{"compound": "ScGeBiTe4", "space_group": "R3m", "system": "atomically thin sheet, 1 ML", "method": "DFT-HSE06", "theoretical minimum direct band gap [eV]": 1.285}
{"compound": "Ba2CuF6", "space_group": "Cmce", "system": "neutral fluorine monovacancy (V_F) (12-fold site), supercell size: 36 atoms, reference: pure elements", "method": "r2SCAN+D3(BJ)-ATM", "remark": "doubtful: it includes the strain energy of another functional's geometry", "E_f [eV]": 4.3}
{"compound": "Ni4AgAl5 (1 1 0) surface", "space_group": "P4/mmm", "system": "4.1 Å thick layer", "method": "DFT-r2SCAN", "nearest-neighbor distance averaged over all atoms [Å]": 2.472, "film thickness measured between the outermost atomic centers [Å]": 2.304, "minimum distance between any two atoms [Å]": 2.390}
{"compound": "MgPd2As", "space_group": "Pnma", "system": "neutral Mg-on-As antisite, 32-atom cell", "method": "HSE12", "DOS near EF (about ±0.4 eV) [states/eV per atom]": 0.238}
{"compound": "C11b Cr2Al", "system": "molybdenum replacing chromium (Mo_Cr), 25% Mo-doped", "method": "DFT-HSE06", "DOS near EF (about ±0.4 eV) [states/eV per atom]": 0.464}
{"compound": "PtAg3", "system": "film, in (11-20) orientation,, ~8 Å thick ({110} of the parent cubic lattice)", "method": "HSEsol", "workfunction [eV]": 4.3}
{"compound": "YScAl2N4", "space_group": "R3m", "method": "DFT-PBEsol", "E_f [eV/atom]": -1.5}
{"compound": "Li4BaAs2 (10-11) surface", "space_group": "R-3m", "system": "11.4 Å thick layer", "method": "rev-vdW-DF2", "remark": "doubtful: it includes the strain energy of another functional's geometry", "surface energy [J/m2]": 0.6}
{"compound": "Sc3FeIn3Ge2 (10-10) surface", "space_group": "P-62m", "system": "12.2 Å thick layer", "method": "DFT-HSE06", "theoretical energy band gap [eV]": 0.0}
{"compound": "CaCuF6", "space_group": "R-3", "system": "neutral calcium monovacancy (V_Ca), supercell size: 32 atoms, reference: pure elements", "method": "DFT (LDA)", "remark": "doubtful: it includes the strain energy of another functional's geometry", "E_f [eV]": 13.6}
{"compound": "Mn2Ge", "system": "film, in (10-10) orientation,, ca. 14 Å thick, outermost manganese exchanged for titanium", "method": "BEEF-vdW", "net spin moment [μB per atom]": 1.3}
{"compound": "Ba2Au2SnAs", "space_group": "P-6m2", "method": "r2SCAN+SOC", "DOS near EF (about ±0.2 eV) [states/eV per atom]": 0.510}
{"compound": "Mg4GaSn", "space_group": "P4/mmm", "system": "(101) surface, 11.4 Å film", "method": "DFT-r2SCAN", "remark": "doubtful", "DOS near EF (about ±0.2 eV) [states/eV per atom]": 0.472}
{"compound": "ScInAlN3", "space_group": "P2/m", "system": "tin replacing aluminum (Sn_Al), substituted fraction x = 1/4", "method": "optB88-vdW", "remark": "doubtful: it includes the strain energy of another functional's geometry", "substitution energy E_sub [eV]": 4.0}
{"compound": "IrAl6Si2", "space_group": "P31m", "system": "neutral aluminum monovacancy (V_Al) (4-fold site), supercell size: 27 atoms, reference: pure elements", "method": "DFT-HSE06", "remark": "doubtful: it includes the strain energy of another functional's geometry", "E_f [eV]": 1.9}
{"compound": "AuAg2", "space_group": "I4/mmm", "system": "neutral silver monovacancy (V_Ag), periodic cell with 27 atoms", "method": "DFT-HSE06", "DOS near EF (about ±0.4 eV) [states/eV per atom]": 0.226}
{"compound": "HfPdCu", "space_group": "I4mm", "method": "DFT-PBEsol", "C13 [GPa]": 121.2, "C33 [GPa]": 310.0, "C44 [GPa]": 68.23, "Poisson's ratio (Voigt–Reuss–Hill average)": 0.335}
{"compound": "Ga3Al4P7", "space_group": "Imm2", "system": "tin replacing aluminum (Sn_Al) (site 1 of 2), substituted fraction x = 1/8", "method": "r2SCAN+SOC", "substitution energy E_sub [eV]": 2.5}
{"compound": "AgCuIn4", "space_group": "Fmmm", "system": "Li substituting for Cu, 1 in 4", "method": "MACE-MPA-0 (machine-learned potential)", "substitution energy E_sub [eV]": -0.5}
{"compound": "Pb4SnSe5", "space_group": "C2/m", "method": "DFT-PBEsol", "theoretical highest occupied to lowest unoccupied eigenvalue gap [eV]": 0.023}
{"compound": "alpha-cristobalite BeF2 (0 0 1) surface", "system": "6.6 Å thick layer", "method": "GW (G0W0@r2SCAN)", "remark": "doubtful", "theoretical energy band gap [eV]": 12.6}
{"compound": "Ca2H3Br", "space_group": "P-3m1", "method": "DFT-r2SCAN", "bulk modulus K [GPa]": 45}
{"compound": "Co5Cu2", "space_group": "Immm", "method": "PBEsol+DMFT", "largest long-lived d-shell local moment in the paramagnetic state [Bohr magnetons]": 1.000, "largest instantaneous d-shell magnetic moment [Bohr magnetons]": 1.663, "mass enhancement factor": 2.705}
{"compound": "HfV2Ag2", "space_group": "Cmcm", "method": "DFT-HSE06", "remark": "doubtful: the cell and its end members may not have kept one structure", "V3Ag2–Hf3Ag2 mixing energy (I4/mmm endmembers as reference) [meV atom⁻¹]": 12.23}
{"compound": "ordered Ge0.5Si0.5O2", "space_group": "P-421m", "system": "neutral antisite silicon on the germanium sublattice (Si_Ge), supercell size: 24 atoms, reference: pure elements", "method": "DFT-PBEsol", "E_f [eV]": -3.0}
{"compound": "TiPt7", "space_group": "I4/mmm", "method": "SG4", "remark": "doubtful: it includes the strain energy of another functional's geometry", "E_f [eV/atom]": -0.5}
{"compound": "Sc4SbTe3 (1 0 0) surface", "space_group": "I4/mmm", "system": "14.5 Å thick layer", "method": "DFT (LDA)", "remark": "doubtful: it includes the strain energy of another functional's geometry", "surface energy [J/m2]": 0.6}
{"compound": "AgCu3 (1 1 0) surface", "space_group": "P4/mmm", "system": "11.4 Å thick layer", "method": "DFT-PBEsol", "surface energy [J/m2]": 1.5}
{"compound": "MgZnSiO4", "space_group": "C2/m", "system": "neutral magnesium monovacancy (V_Mg) (site 1 of 2), periodic cell with 28 atoms", "method": "DFT-PBEsol", "total spin moment per cell [Bohr magnetons]": 1.921, "highest spin moment of any atom [Bohr magnetons]": 0.177}
{"compound": "Mg2ZnCdS4", "space_group": "Cm", "method": "DFT (LDA)", "remark": "doubtful: it includes the strain energy of another functional's geometry", "E_f [eV/atom]": -1.1}
{"compound": "SrYAuSe3", "space_group": "P21/m", "method": "DFT-HSE06", "a [Å]": 8.359, "unit cell dimension b [Å]": 4.137, "c lattice constant [Å]": 9.359, "volumetric mass density [g/cm³]": 6.463, "nearest-neighbor distance averaged over all atoms [Å]": 2.797, "lattice parameter β (conventional cell) [deg]": 104.3}
{"compound": "Ta5WPt2", "space_group": "P-4m2", "method": "DFT-r2SCAN", "DOS near EF (about ±0.4 eV) [states/eV per atom]": 0.911, "W3Pt–Ta3Pt mixing energy (Pm-3n endmembers as reference) [meV atom⁻¹]": -5.646}